Computed values

monoclinic HfO2, substitutional B on the Hf site, most stable geometry for each charge state by DD-r2SCAN (remark: the supercell may bias an open shell's anisotropy; not checked against measurements) -> slope of the defect formation energy versus biaxial strain in the (001) plane (tensile positive) for charge state 0 22 meV/%, strain coefficient of the formation energy for uniaxial stress along [100], tension positive, charge state q = 0 -29 meV/%